Simulation summary

monoclinic HfO2(010) between Mo(110) electrodes, O atom (bonded to 1 Al at 1.93 Å, 2 Hf at 2.10 to 2.16 Å and 1 Mo at 2.33 Å; bonded to the added Al; 1.6 Å into the monoclinic HfO2(010) from the electrode's outer plane) at Al on Mo's site (in the electrode's outer plane) in a stack by PBEsol ΔSCF on r²SCAN geometries (remark: atoms' shifts narrowly missed their lab check; one small model of the interface) → O 1s core-level shift (CLS) referenced to the same atom in the defect-free cell 0.15 eV, initial-state component of the O 1s CLS vs. the same atom in the defect-free cell 0.08 eV, final-state relaxation contribution to the O 1s BE shift vs. the same atom with no defect 0.07 eV
hydroxylated (001) face of anatase-phase TiO₂ bearing 4.7 terminal OH groups per square nanometer, C atom (in C2H5O; bonded to 2 H, O and C) of the adsorbed product of the step OH* + EtOH → OEt* + H2O, surface concentration Γ = 0.78 nm⁻² by PBEsol ΔSCF on r²SCAN+rVV10 geometries (remark: not checked against measurements; the real surface's full reconstruction is left out; the product may have lower forms) → core-level C 1s binding-energy shift relative to C bonded to 2 H, O and C in gaseous EtOH -0.70 eV
the reaction Si3H8* → SiH3SiH2SiH2* + H* on Si-terminated NbSi2(10-12) precovered with 7.8 CH3O per nm², 1.53 nm² cell by r²SCAN+rVV10//rev-vdW-DF2 (remark: not checked against measurements; the surface itself rearranges; an adsorbed state may be short-lived; it may split as it lands; the layer rearranges into a higher form than its reference, and a lower one may exist) → reaction energy with each species adsorbed separately 0.12 eV
amorphous Ga2O3, O atom (bonded to 3 Ga at 1.84 to 2.07 Å), defect-free, quenched sample 7 by DFT (r2SCAN) (remark: such values missed their lab check; a learned potential made the glass) → C_Q(¹⁷O) 5.51 MHz, asymmetry parameter of the nuclear quadrupole interaction 0.25
wurtzite aluminium nitride, Ge_Al–Mg_Al, charge 0, atom: Mg with 4 N at 2.01 to 2.05 Å, part of the defect by DFT (r2SCAN) → Mg Bader charge q (ground state) 1.62 e
the reaction Ru(Me-amd)2(CO)2* → Ru(Me-amd)2(CO)* + CO* on Ru(10-15) precovered with 5.9 CO per nm², 1.69 nm² cell, Me-amd: N,N'-dimethylacetamidinate by harmonic transition-state theory on RPBE//rev-vdW-DF2 (remark: the saddle has no imaginary mode on a rigid slab; may be too fast, as any rise to the separated fragments isn't counted; the reactant is unbound in this method, so this means little) → log10 k_f(200 °C) in s⁻¹ 8.9, log10 k_f(300 °C) in s⁻¹ 9.6, log10 k_f(400 °C) in s⁻¹ 10.0
vdW heterobilayer (top layer MgBr₂, bottom layer HfSe₂, 0° twist, AbC BcA stacking), atomic planes listed from the bottom, A/B/C for anions, layers strained to share one in-plane unit cell by rev-vdW-DF2 with spin-orbit coupling (remark: not checked against measurements) → vacuum-aligned VBM at Γ (upper-side vacuum) -5.482 eV, layer 1 character of the valence-band maximum (bottom layer = 1) 100 %, layer 2 character of the valence-band maximum (bottom layer = 1) 0.00 %, M-point conduction-band minimum (CBM) measured from the upper-surface vacuum level -5.061 eV, wavefunction weight on layer 1 from the bottom at the conduction band edge E_c 100 %, wavefunction weight on layer 2 from the bottom at the conduction band edge E_c 0.00 %
Zn GB diffusion in fcc Cu (along the Σ3(111)[11̄0] STGB) by RPBE (remark: the same calculation in r2SCAN missed its lab check) → activation energy for migration of the Zn–vacancy pair on Cu sites along [11̄0] 0.66 eV, activation energy for migration of the Zn–vacancy pair on Cu sites along [112̄] 0.66 eV
Hf(NMe2)4 adsorbed on β-Si3N4(0001) with 6.0 Si-H and 6.0 NH per nm², molecular adsorbate, areal density 0.67 nm⁻² by r²SCAN+rVV10 → net charge of the adsorbed species by Bader partitioning 0.02 e, adsorption-induced vacuum level shift 0.02 eV
wurtzite gallium mononitride, Cd_Ga, charge 0, spin 1/2, about Cs symmetry, nucleus: Ga with 4 N at 1.92 to 1.96 Å, 5.17 Å from the atom with the most spin, mean of 2 alike by hybrid DFT (HSE06) (remark: the isotropic part lacks core polarization) → isotropic hf interaction constant a of ⁶⁹Ga -14.1 MHz, anisotropic part (A∥ − a_iso)/2 of the ⁶⁹Ga hyperfine interaction 2.19 MHz
reaction IrO(Cp)* → IrO* + (Cp)* on Ir(111) by harmonic transition-state theory on optB88-vdW//rev-vdW-DF2 (remark: the same calculation in rev-vdW-DF2 missed its lab check on barriers; an adsorbate's ring lies on the surface, and has nearly left its metal) → log10 k_f(200 °C) in s⁻¹ 7.4, log10 k_f(300 °C) in s⁻¹ 8.4, log10 k_f(400 °C) in s⁻¹ 9.1
amorphous SiO₂ with 4.1 Si-CH₃ groups/nm², O atom (bonded to C and Hf; one of 4 alike) of intact adsorbed Hf(OEt)4, surface concentration Γ = 0.34 nm⁻² by r²SCAN on r²SCAN+rVV10 geometries (remark: one small patch, and a learned potential made the glass) → ground-state q_Bader(O) -1.23 e, Bader charge of O with the core hole (hole charge included) -0.71 e, ΔN_Bader of the adsorbate (core-hole state minus ground state, overestimates charge transfer) 0.06, initial-state O 1s CLS range over like atoms (max − min) 0.22 eV